HSE06 predicts that MgSnB4 (P6/mmm) has a DOS within ~0.2 eV of E_F of 0.228 states/eV per atom.
HSE06 predicts that Co3Pt2Fe3 (R-3m) has a magnetization M of 2.1 Bohr magnetons per atom.